Compound; System; Functional; Remark; (-3/-4) charge transition level above the VBM of amorphous Si3N4 [eV]
N vacancy in the near-interface region of a SiO2/Si3N4 heterostructure; distance to interface 1 = 3.1 Å, in a-Si3N4, Si coordination number 3; TASK; "one site in one model; the glass itself may hold the carrier; not converged with the cell's size; the same calculation in HSE06 missed its lab check"; 3.86